Simulation summary

Crystal, Symmetry, Theory, Result
A-type Nd2O3, -, r²SCAN, ⟨V_Bader⟩(Nd) 16.8 Å3; ⟨V_Bader⟩(O) 14.6 Å3
Ga1 Mg14 Zn1, Amm2, r²SCAN, ⟨V_Bader⟩(Mg) 14.2 Å3; ⟨V_Bader⟩(Zn) 45.2 Å3; ⟨V_Bader⟩(Ga) 45.0 Å3
As1 La6 P2 Te3, C2/m, r2SCAN+rVV10, ⟨V_Bader⟩(La) 23.6 Å3; ⟨V_Bader⟩(As) 35.4 Å3; ⟨V_Bader⟩(P) 33.3 Å3; ⟨V_Bader⟩(Te) 42.1 Å3
At5 Cl1 Zr2, Amm2, r2SCAN+rVV10, ⟨V_Bader⟩(Zr) 15.8 Å3; ⟨V_Bader⟩(At) 50.2 Å3; ⟨V_Bader⟩(Cl) 33.5 Å3
Ni3Bi2Se2, C2/m, r²SCAN, ⟨V_Bader⟩(Ni) 12.9 Å3; ⟨V_Bader⟩(Bi) 25.2 Å3; ⟨V_Bader⟩(Se) 23.8 Å3
B1 O6 Sc3, Cmc21, r²SCAN, ⟨V_Bader⟩(Sc) 8.4 Å3; ⟨V_Bader⟩(B) 1.3 Å3; ⟨V_Bader⟩(O) 12.4 Å3
Li2 O6 Sb1 Ta1, R3, r²SCAN, ⟨V_Bader⟩(Li) 3.0 Å3; ⟨V_Bader⟩(Ta) 8.9 Å3; ⟨V_Bader⟩(Sb) 8.7 Å3; ⟨V_Bader⟩(O) 13.3 Å3
Ni1 Ru2 V3, Cmmm, r²SCAN, ⟨V_Bader⟩(V) 9.7 Å3; ⟨V_Bader⟩(Ni) 13.6 Å3; ⟨V_Bader⟩(Ru) 17.7 Å3
O9 Se3 Te1, Cc, r²SCAN, ⟨V_Bader⟩(Te) 9.2 Å3; ⟨V_Bader⟩(Se) 14.8 Å3; ⟨V_Bader⟩(O) 15.4 Å3
Ag3 Ga1 Mg1 Zn1, P21/m, r²SCAN, ⟨V_Bader⟩(Mg) 6.7 Å3; ⟨V_Bader⟩(Ag) 21.0 Å3; ⟨V_Bader⟩(Zn) 14.3 Å3; ⟨V_Bader⟩(Ga) 18.0 Å3
Ni1 Sb1 Zr2, P21/m, r²SCAN, ⟨V_Bader⟩(Zr) 15.8 Å3; ⟨V_Bader⟩(Ni) 19.6 Å3; ⟨V_Bader⟩(Sb) 28.0 Å3
Ni1 Pt2 Sc1, P4/mmm, r²SCAN, ⟨V_Bader⟩(Sc) 9.1 Å3; ⟨V_Bader⟩(Ni) 11.9 Å3; ⟨V_Bader⟩(Pt) 19.0 Å3
F1 Na2 O2 Ti1, C2/m, r2SCAN+U, ⟨V_Bader⟩(Na) 7.6 Å3; ⟨V_Bader⟩(Ti) 8.5 Å3; ⟨V_Bader⟩(O) 14.2 Å3; ⟨V_Bader⟩(F) 15.6 Å3
YCuSnSe3, P21/m, r2SCAN+rVV10, ⟨V_Bader⟩(Y) 14.9 Å3; ⟨V_Bader⟩(Cu) 13.4 Å3; ⟨V_Bader⟩(Sn) 23.1 Å3; ⟨V_Bader⟩(Se) 31.2 Å3
Ca1 Pt1 Y1, Pnma, r²SCAN, ⟨V_Bader⟩(Ca) 15.6 Å3; ⟨V_Bader⟩(Y) 18.4 Å3; ⟨V_Bader⟩(Pt) 44.2 Å3
B1 Mg1 Rh3, P63/mmc, r²SCAN, ⟨V_Bader⟩(Mg) 5.5 Å3; ⟨V_Bader⟩(Rh) 18.4 Å3; ⟨V_Bader⟩(B) 5.5 Å3
Rb3K3PuBr8, R-3m, r2SCAN+U, ⟨V_Bader⟩(Rb) 29.7 Å3; ⟨V_Bader⟩(K) 22.8 Å3; ⟨V_Bader⟩(Pu) 25.5 Å3; ⟨V_Bader⟩(Br) 46.6 Å3
BiPt2Te3, P-3m1, r2SCAN+rVV10, ⟨V_Bader⟩(Bi) 26.2 Å3; ⟨V_Bader⟩(Pt) 21.9 Å3; ⟨V_Bader⟩(Te) 27.4 Å3
Cl4 I2 Rb2 U1, I4/mmm, r2SCAN+U, ⟨V_Bader⟩(Rb) 32.5 Å3; ⟨V_Bader⟩(U) 19.5 Å3; ⟨V_Bader⟩(I) 52.9 Å3; ⟨V_Bader⟩(Cl) 37.0 Å3
Cr1 Pd1 Zr2, P4/mmm, r²SCAN, ⟨V_Bader⟩(Zr) 15.8 Å3; ⟨V_Bader⟩(Cr) 18.8 Å3; ⟨V_Bader⟩(Pd) 22.3 Å3
Ca3SbP, C2/m, r2SCAN+rVV10, ⟨V_Bader⟩(Ca) 16.1 Å3; ⟨V_Bader⟩(Sb) 55.5 Å3; ⟨V_Bader⟩(P) 48.4 Å3
Ca1 F1 S2 Sc1, P4/nmm, r²SCAN, ⟨V_Bader⟩(Ca) 12.1 Å3; ⟨V_Bader⟩(Sc) 10.5 Å3; ⟨V_Bader⟩(S) 28.8 Å3; ⟨V_Bader⟩(F) 12.3 Å3
Ni1 Rh1 Ti6, I4/mmm, r²SCAN, ⟨V_Bader⟩(Ti) 13.9 Å3; ⟨V_Bader⟩(Ni) 17.3 Å3; ⟨V_Bader⟩(Rh) 22.1 Å3
Al5 Ba2 Zn3, P-4m2, r²SCAN, ⟨V_Bader⟩(Ba) 26.5 Å3; ⟨V_Bader⟩(Zn) 22.3 Å3; ⟨V_Bader⟩(Al) 21.5 Å3